Formula & Symmetry & System & Theory & Remark & ΔE$_{sub}$ [eV] \\
\hline
tetragonal NaAlSi & P4/nmm & $\mathrm{Ge_{Si}}$, site fraction 1/8 & BLYP & doubtful: it includes the strain energy of another functional's geometry & -0.3 \\
A15 Mo$_3$Sn & Pm$\bar{3}$n & $\mathrm{Ta_{Mo}}$, site fraction 1/24 & HSE06 & doubtful: it includes the strain energy of another functional's geometry & -0.5 \\
Ta3WO6 & R3 & Zr substituting for Ta (site 3 of 3), 1 in 12 & r2SCAN+rVV10+SOC & doubtful: the cells may differ in a second way, such as a distortion that only some of them made, so their differences needn't come from the stated change & -2.5 \\
D022 TiAl$_3$ & I4/mmm & $\mathrm{Zr_{Al}}$ (site 1 of 2), site fraction 1/27 & HSE06 & doubtful: it includes the strain energy of another functional's geometry & 0.5 \\
orthorhombic Sr$_2$Cu$_3$O$_5$ & Cmmm & $\mathrm{Lu_{Sr}}$, site fraction 1/8 & r2SCAN & - & -1.9 \\
Y4As3Sb & Cmmm & Ge substituting for Sb, 1 in 4 & r2SCAN+SOC & doubtful: it includes the strain energy of another functional's geometry & 1.1 \\
Si2C & Cm & B substituting for C (site 1 of 4), 1 in 12 & SevenNet-0 (machine-learned potential) & doubtful: it relaxed to a cell whose proportions differ from the given one's by over 8% & -1.0 \\
monoclinic In$_5$N$_2$PAs$_2$ & Cm & $\mathrm{Sb_{As}}$, site fraction 1/6 & HSE06 & - & 0.8 \\
tetragonal MoFeRh$_{14}$ & P4/mmm & $\mathrm{Ag_{Rh}}$ (site 2 of 5), site fraction 1/28 & PET-OMat-S (machine-learned potential) & - & 0.4 \\
Ti4SnSiN2 & P-6m2 & B substituting for N, 1 in 8 & PBEsol & - & 2.3 \\
rhombohedral Pd$_3$Se$_2$ & R3 & $\mathrm{Br_{Se}}$, site fraction 1/14 & r2SCAN+SOC & doubtful: it includes the strain energy of another functional's geometry & 0.8 \\
monoclinic W$_3$S$_4$Te$_2$ & Cm & $\mathrm{Mo_{W}}$ (next to 5 S and 1 Te), site fraction 1/9 & optB88-vdW & doubtful: it includes the strain energy of another functional's geometry & -0.3 \\
andalusite (Al$_2$SiO$_5$) & - & $\mathrm{Cu_{Si}}$, site fraction 1/4 & HSE06 & - & 10.9 \\
orthorhombic Hf$_3$Pd$_4$Bi$_2$Sb$_2$ & Fmm2 & substitutional vanadium impurity at the Hf site (site 2 of 2), site fraction 1/9 & HSE06 & - & 1.7 \\
tetragonal Sc$_5$SbTe$_4$ & I4/m & $\mathrm{Se_{Te}}$, site fraction 1/12 & PET-OMat-S (machine-learned potential) & - & -1.0 \\
rhombohedral Na$_2$CaPbCl$_6$ & R3 & $\mathrm{Br_{Cl}}$ (site 2 of 2), site fraction 1/18 & HSE06 & - & 0.4 \\
MgGeP2 & I-42d & Sn substituting for P, 1 in 16 & r2SCAN & - & 2.0 \\
PNO & Cc & S substituting for O, 1 in 12 & PBEsol & - & 3.6 \\
tetragonal CrPt$_2$Au & P4/mmm & $\mathrm{Zn_{Pt}}$, site fraction 1/16 & PBEsol & - & -0.2 \\
tetragonal PdCu$_2$In & P4/mmm & $\mathrm{Fe_{Cu}}$, site fraction 1/16 & GAM & - & 0.7 \\
tetragonal AlB$_2$As$_3$ & I$\bar{4}$m2 & $\mathrm{Ge_{Al}}$, site fraction 1/9 & MS0 & doubtful: it includes the strain energy of another functional's geometry & 1.9 \\
NbMo3Se8 & P-6m2 & P substituting for Se (site 2 of 4), 1 in 24 & SevenNet-l3i5 (machine-learned potential) & doubtful: it includes the strain energy of another functional's geometry & 0.5 \\
stannite Cu2HgGeS4 & I-42m & Mo substituting for Hg, 1 in 4 & r2SCAN & - & 0.9 \\
orthorhombic Nb$_2$Ir$_2$GaBi & Fdd2 & $\mathrm{Fe_{Ir}}$, site fraction 1/8 & r2SCAN & - & 2.0 \\